Calculated properties

1. tetragonal GaRh2BaAs in No. 107, (100) surface, 4.2 Å thick film: DFT-LDA density of states N(E) averaged over approximately EF ± 0.2 eV 0.655 states/eV per atom
2. orthorhombic CrWB in No. 62, (100) surface, 8.8 Å thick film: r²SCAN+rVV10 density of states N(E) averaged over approximately EF ± 0.2 eV 0.643 states/eV per atom
3. tetragonal Cu7Ag2 in No. 139, (101) surface, 10.9 Å thick film: DFT (PBEsol) density of states N(E) averaged over approximately EF ± 0.2 eV 0.296 states/eV per atom
4. tetragonal Au8Co in No. 139, (100) surface, 8.7 Å thick film: DFT (PBEsol) (remark: not the ground state; doubtful) density of states N(E) averaged over approximately EF ± 0.2 eV 0.813 states/eV per atom, spin polarisation in the vicinity of the Fermi level -59.40 %, largest atomic spin magnetic moment 1.860 μB
5. cubic Sn2Ir in No. 225, (311) surface, 3.8 Å thick film: HSEsol density of states N(E) averaged over approximately EF ± 0.2 eV 0.478 states/eV per atom
6. tetragonal BiCuCa in No. 129, (100) surface, 11.3 Å thick film: DFT-LDA density of states N(E) averaged over approximately EF ± 0.2 eV 0.167 states/eV per atom
7. orthorhombic CrV11 in No. 65, (010) surface, 6.3 Å thick film: r²SCAN+rVV10 density of states N(E) averaged over approximately EF ± 0.2 eV 1.453 states/eV per atom
8. BaMg2Ge2 in I4/mmm, (100) surface, 9.2 Å film: rVV10 (remark: doubtful) density of states N(E) averaged over approximately EF ± 0.2 eV 0.326 states/eV per atom
9. tetragonal Ir5MoTi4 in No. 123, (110) surface, 6.1 Å thick film: hybrid DFT (HSE06) density of states N(E) averaged over approximately EF ± 0.2 eV 0.593 states/eV per atom
10. Ti2NbCo, (110) film, about 8 Å thick (on the ordered crystal's own axes): BEEF-vdW density of states N(E) averaged over approximately EF ± 0.2 eV 1.078 states/eV per atom
11. rhombohedral ruthenium in No. 166, (11-20) surface, 6.7 Å thick film: SG4 density of states N(E) averaged over approximately EF ± 0.2 eV 1.294 states/eV per atom
12. trigonal GaRu3Ti2 in No. 164, (10-10) surface, 11.1 Å thick film: hybrid DFT (HSE06) density of states N(E) averaged over approximately EF ± 0.2 eV 0.298 states/eV per atom
13. CoPtSe4 in P2/m, sheet, 2 layers: hybrid DFT (HSE06) density of states N(E) averaged over approximately EF ± 0.2 eV 0.341 states/eV per atom
14. tetragonal Ag3Mg4 in No. 139, (100) surface, 8.3 Å thick film: DFT (r2SCAN) density of states N(E) averaged over approximately EF ± 0.2 eV 0.317 states/eV per atom
15. monoclinic ZnIrCa4 in No. 15, (001) surface, 11.0 Å thick film: DFT-LDA density of states N(E) averaged over approximately EF ± 0.2 eV 0.760 states/eV per atom
16. TaMoS3Se in Pmc21, sheet, 2 layers: HSE06+D3(BJ) density of states N(E) averaged over approximately EF ± 0.2 eV 0.274 states/eV per atom